Computed values

Formula, Symmetry, Case, Functional, Remark, Result
monoclinic Mn1 Se4 Ti2, "C2/m, No. 12", uud state, HSE06 hybrid DFT, -, largest on-site spin moment 4.277 Bohr magnetons
monoclinic Al5 As2 N3, "C2, No. 5", -, SevenNet-0 (machine-learned potential), -, B_0 111 GPa
triclinic C28H24N2O4S4, "P-1, No. 2", at 2 GPa, rVV10, doubtful: the cell isn't fully relaxed, wavenumber of the lowest-lying optical phonon at the Brillouin zone centre (negative if imaginary) 56.70 cm^-1
Li2MgSiS4, I-4, -1% biaxial strain in the (001) plane, GGA-PBEsol, doubtful, reciprocal of the direction-averaged inverse hole effective mass 1.443 m₀